Simulation summary

| formula | symmetry | case | method | remark | result |
|---|---|---|---|---|---|
| CdHgSe2 | R3m | - | DFT-r2SCAN | without LO-TO splitting | top zone-centre optical mode 186 1/cm |
| MgSnTe$_2$ | #166 | at 1 GPa | DFT-HSE06 | - | calculated VBM–CBM gap 0.00 eV |
| ordered Ga$_{0.5}$Al$_{0.5}$As$_{0.5}$Sb$_{0.5}$ | #26 | - | DFT-r2SCAN | - | ΔH$_f$ -0.36 eV/atom |
| Ba3HfZrSnO9 | P3m1, No. 156 | - | DFT-PBEsol | - | minimum optical phonon frequency ω$_{min}$ at the Γ point (imaginary modes negative) 88.86 1/cm; average ε$_∞$ 4.716; static refractive index n(0) averaged over directions 2.172; optical birefringence (extraordinary minus ordinary) -0.002 |
| LiLuTe2 | R-3m | - | r²SCAN-L | - | effective mass of electrons 0.41 m0 |
| ordered Mg$_{0.5}$Zn$_{0.5}$Se | #166 | - | AM05 | - | ΔH$_f$ -0.77 eV/atom |
| ZnHfO3 | R3c | - | DFT-r2SCAN | - | ΔH$_f$ -2.86 eV/atom |
| V$_3$CrRu$_4$ | #229 | - | DFT-r2SCAN | - | density of electronic states g(E) within roughly 0.4 eV on either side of the Fermi level 0.897 states/eV per atom; degree of spin polarisation around E$_F$ 59.09 %; largest on-site spin moment 2.888 μ_B |
| AgNaCdSiS$_4$ | #82 | - | AK13 | - | effective mass of electrons 0.44 m0 |
| LaZr2Ir2 | I4/mmm | at 1 GPa | mBEEF | - | calculated VBM–CBM gap 0.00 eV |
| Pt$_2$Pd$_3$ | #139 | +1.5% biaxial strain in the (110) plane, other dimensions held | DFT-r2SCAN | - | average nearest-neighbour interatomic distance 2.789 Å; shortest Pd–neighbor distance in the first coordination shell 2.788 Å; maximum first-shell Pd–neighbour separation r$_{max}$ 2.814 Å |
| CaFe$_2$Al$_3$ | #123 | +2.25% shear strain between [110] and [001] | MS2 | - | net magnetization 0.70 Bohr magnetons per atom |
| MgCd$_2$S$_3$ | #164 | - | DFT-r2SCAN | - | a-axis length 3.802 Å; cell parameter along the c axis 9.332 Å; calculated density 4.907 g/cc; average nearest-neighbour interatomic distance 2.674 Å |
| ordered Ba$_{0.5}$Sr$_{0.5}$Ni$_2$ | #71 | - | DFT-PBEsol | - | ΔH$_f$ 0.09 eV/atom |
| NbP | #160 | - | DFT-HSE06 | - | average volume per atom 15.8 Å3/atom |
| TiRuAl$_4$ | #65 | - | PBEsol+DMFT | - | largest long-lived d-shell local moment in the paramagnetic state 0.206 μ_B; maximum short-time (τ = 0) d-shell moment 1.649 μ_B; QP mass enhancement 1.150 |
| GaB$_3$N$_4$ | #8 | - | DFT-r2SCAN | - | effective mass of electrons 0.49 m0 |
| Ba$_3$TiSn$_2$O$_9$ | #164 | - | DFT-PBEsol | - | average ε$_∞$ 5.160; static refractive index n(0) averaged over directions 2.272; optical birefringence (extraordinary minus ordinary) -0.009 |
| InAl4P4As | R3m | -1% uniaxial strain along [1-100] | DFT-r2SCAN | - | average transverse strain 0.255 % |
| Al5P4As | I-4m2 | - | DFT-PBEsol | - | minimum optical phonon frequency ω$_{min}$ at the Γ point (imaginary modes negative) 83.82 1/cm; average ε$_∞$ 8.576; isotropic average of the lattice thermal conductivity tensor at 300 K 40.44 W/(m K); κ$_{ph}$(300 K) perpendicular to the c axis 47.48 W/(m K); average lattice thermal conductivity of the isotopically pure crystal at 300 K 40.44 W/(m K); static refractive index n(0) averaged over directions 2.929 |
| ZrTiB4 | P6/mmm | 1 + 1 superlattice | WC | - | average volume per atom 9.2 Å3/atom |
| MoMnIrGe | #44 | - | DFT-r2SCAN | doubtful | a-axis length 4.298 Å; b-axis length 4.299 Å; cell parameter along the c axis 6.080 Å; calculated density 12.29 g/cc; average nearest-neighbour interatomic distance 2.632 Å; mean nearest-neighbour (NN) distance of germanium for a coordination number of 8 2.633 Å |
| CuSnAs2 | I-42d | - | DFT-r2SCAN | - | calculated density 5.794 g/cc; average nearest-neighbour interatomic distance 2.429 Å; a-axis length 5.741 Å; cell parameter along the c axis 11.55 Å; mean nearest-neighbour (NN) distance of tin for a coordination number of 4 2.640 Å |
| Ca$_2$CN$_2$Cl$_2$ | #12 | - | N12 | - | calculated E$_g$ (direct) 4.811 eV |